Simulation summary

According to DFT-r2SCAN, PtNi₂Cu₃ (P6̄m2) has an atomic volume of 12.0 Å^3/atom.
At the BEEF-vdW level, the (010) surface of W4Mo2C3 (Cm) (18.0 Å film) shows a WF of 4.74 eV.
According to optPBE-vdW, Nb substituting for Al in AgAlO2 (P63/mmc) (1 in 8) has a calculated maximum bandgap in the neighbourhood of the Fermi energy of 0.528 eV and a calculated HOMO-LUMO gap of 0.397 eV. Experiment gives undoped AgAlO2 (β, cristobalite type) a band gap of 2.95 eV.
At the rMS-RPBEl level, Sc₆PtCu₅ (010) (Cmmm) (t_film = 13.6 Å) shows a WF of 3.35 eV.